According to PET-OMat-S (machine-learned potential), Ti3CoS6 in R3, No. 146 (R3 order with 55% unlike pairs) has an E_form of -1.13 eV atom⁻¹.